PdAsO4 [Pnc2]
functional: r2SCAN
mean Bader charge (Pd): 1.38 e
mean Bader charge (As): 2.84 e
mean Bader charge (O): -1.06 e

KTlAl2Br8 [R-3]
functional: r2SCAN+rVV10 shifted to the HSE06 gap
refractive index at long wavelengths: 1.79
electronic permittivity: 3.21
refractive index at 589 nm: 1.83
birefringence at long wavelengths: 0.010
birefringence at 589 nm: 0.010
Abbe number: 32

RhSi4 [P3121]
functional: r2SCAN
nearest neighbours (Si–Si): 2.41 Å
nearest neighbours (Rh–Si): 2.42 Å

Na3AmF8 [I4/mmm]
functional: r2SCAN
bulk modulus: 50 GPa

SrAgZnGe2 [I-4m2]
functional: r2SCAN
resistivity times mean free path along worst axis: 22.8 ×10⁻¹⁶ Ω m²

Zr3Cu4Ga2 [C2/m]
functional: r2SCAN
interband ε2 (3 eV): 13
interband ε2 (5 eV): 11

LuFe4Al8 [I4/mmm]
functional: r2SCAN
bulk modulus: 122 GPa

RbYMnTe3 [Cmcm]
functional: r2SCAN+rVV10
electron mass (along c): 1.4 m_e
electron mass (along a): 1.4 m_e
electron mass (along b): 9.6 m_e

Pd2Pt5Ga [Pbam]
functional: r2SCAN
states at the Fermi level per eV per atom of its element (Pd 4d): 1.01
states at the Fermi level per eV per atom of its element (Pt 5d): 1.09
states at the Fermi level per eV per atom of its element (Ga 4s): 0.067
states at the Fermi level per eV per atom of its element (Ga 4p): 0.12

Zr5ZnGe3 [P6_3/mcm]
functional: r2SCAN
mean Bader charge (Zr): 1.19 e
mean Bader charge (Zn): -0.93 e
mean Bader charge (Ge): -1.68 e

C26H36N2O2 [P-1]
functional: r2SCAN+rVV10
quadrupole coupling size (N): 5.18 MHz
highest NQR line (N): 3.94 MHz

TaTe4 [P4/mcc]
functional: r2SCAN+rVV10
permittivity at 633 nm (ε1): 12
permittivity at 633 nm (ε2): 16